Within hybrid DFT (HSE06), an O vacancy near the interface of amorphous Al2O3 on amorphous InGa3Zn2O8 (4.9 Å into the amorphous InGa3Zn2O8 from interface 1, total charge 0, reaction: the O vacancy + H2 → 2 H on its cations) (remark: one path at one site in one model; not checked against measurements) is found to have an energy change from the isolated neutral site and gaseous H2 to the initial state of 0.35 eV, an apparent reaction barrier measured from the isolated neutral site and gaseous H2 of 1.24 eV and a ΔE_FS vs. neutral site + H2(g) of 0.13 eV. a regular Ga-O bond near the interface of Al2O3 on Ga-terminated GaAs(001) (0.6 Å into the amorphous Al2O3 from interface 1, the upper cation-terminated (001) face of GaAs against Al2O3, total charge 0, reaction: Ga-O + H2 → Ga-H + H-O) was studied in hybrid DFT (HSE06) (remark: one path at one site in one model; not checked against measurements), where its energy change from the isolated neutral site and gaseous H2 to the initial state equals 0.64 eV, its apparent reaction barrier measured from the isolated neutral site and gaseous H2 equals 1.58 eV and its ΔE_FS vs. neutral site + H2(g) equals 1.08 eV. V_O near the interface of an amorphous Al2O3 layer on bixbyite In2O3(001) (5.2 Å into the amorphous Al2O3 from interface 1, total charge 0, reaction: the O vacancy + H2 → 2 H on its cations) was studied in HISS (remark: one path at one site in one model; not checked against measurements), where its energy change from the isolated neutral site and gaseous H2 to the initial state equals 0.64 eV, its apparent reaction barrier measured from the isolated neutral site and gaseous H2 equals 1.43 eV and its ΔE_FS vs. neutral site + H2(g) equals -1.02 eV. Within RPBE, normal Hf-O bond near the interface of a-HfO2 on a-InGa3Zn2O8 (1.7 Å into the amorphous HfO2 from interface 1, total charge 0, reaction: Hf-O + H2 → Hf-H + H-O) (remark: one path at one site in one model; not checked against measurements) is found to have an energy change from the isolated neutral site and gaseous H2 to the initial state of 0.86 eV, an apparent reaction barrier measured from the isolated neutral site and gaseous H2 of 2.14 eV and a ΔE_FS vs. neutral site + H2(g) of 1.47 eV. Within DFT (r2SCAN), near-interface O vacancy in Al2O3/GaN(0001) (4.8 Å into the amorphous Al2O3 from interface 1, the Ga face, (0001), of GaN against Al2O3, total charge 0, reaction: the O vacancy + H2 → 2 H on its cations) (remark: one path at one site in one model; not checked against measurements) is found to have an energy change from the isolated neutral site and gaseous H2 to the initial state of 1.08 eV, an apparent reaction barrier measured from the isolated neutral site and gaseous H2 of 2.06 eV and a ΔE_FS vs. neutral site + H2(g) of -0.08 eV. Within HISS, oxygen vacancy near the a-Al2O3/a-InGaZnO4 interface (0.2 Å into the amorphous InGaZnO4 from interface 1, total charge 0, reaction: the O vacancy + H2 → 2 H on its cations) (remark: one path at one site in one model; not checked against measurements) is found to have an energy change from the isolated neutral site and gaseous H2 to the initial state of 0.39 eV and a ΔE_FS vs. neutral site + H2(g) of 0.78 eV. Within DFT (r2SCAN), an O vacancy near the interface between monoclinic HfO2(001) and amorphous SiO2, HfO2 on top (2.5 Å into the monoclinic HfO2 from interface 1, total charge 0, reaction: among the atoms of the O vacancy + H2, a step that breaks Hf-H and forms Hf-H and Hf-H) (remark: one path at one site in one model; the start was held apart, and is no minimum; not checked against measurements) is found to have an energy change from the isolated neutral site and gaseous H2 to the initial state of 0.18 eV. oxygen vacancy near the a-Al2O3/a-InGaZn4O7 interface (6.7 Å into the amorphous InGaZn4O7 from interface 2, total charge 0, reaction: the O vacancy + H2 → 2 H on its cations) was studied in hybrid DFT (HSE06) (remark: one path at one site in one model; not checked against measurements), where its energy change from the isolated neutral site and gaseous H2 to the initial state equals 0.76 eV and its apparent reaction barrier measured from the isolated neutral site and gaseous H2 equals 1.58 eV.